* clean RuAl(110) surface, Cl atom (bonded to P; one of 2 alike) of intact adsorbed PCl3, surface coverage 1.00 nm⁻²: r²SCAN+rVV10 (remark: at best metastable, as a reacted form is lower) Cl–P bond length 2.07 Å, z − z(top heavy atom of the adsorbate-free surface) 3.5 Å